HSE06 predicts that a two-dimensional structure of MnTeMoO6 has a cell parameter a of 5.084 angstrom, a b lattice parameter of 5.318 angstrom and a separation of the outermost nuclei along the surface normal of 7.703 angstrom.

Measurements on FeBO3 (R-3c) find a = 4.628, c = 14.488 Å (calcite type, 298 K, X-ray powder diffraction). PBEsol gives calcite-type FeBO3 a cell parameter a of 4.615 angstrom and a c-axis lattice parameter of 14.36 angstrom.